Computed values

| Compound | Space group | Case | Method | Result |
|---|---|---|---|---|
| Co4GeSi | P4/mmm, No. 123 | - | PBEsol | density of states within about 0.2 eV of the Fermi level 1.486 states/eV per atom; spin polarisation near the Fermi level -42.20 %; largest spin moment on one atom 0.290 μB |
| Hg4SSe2Te | Cmmm | on the lattice of Eu4SSe2Te | LDA+U+SOC | density of states within about 0.2 eV of the Fermi level 0.626 states/eV per atom |
| WMo2 | P4/mmm, No. 123 | same cell size and shape as TaMo2 | vdW-DF-C09 | density of states within about 0.2 eV of the Fermi level 0.554 states/eV per atom |
| Ir2AlSi | Fm-3m, No. 225 | - | r²SCAN | density of states within about 0.2 eV of the Fermi level 1.018 states/eV per atom; mean Fermi velocity 2.793 10⁵ m/s |